tetragonal LiHg2InTe4 in #121 | DFT (PBEsol) | static dielectric constant: 16.5
orthorhombic SrAl2Se4 in #66 | DFT (r2SCAN) | static dielectric constant: 8.8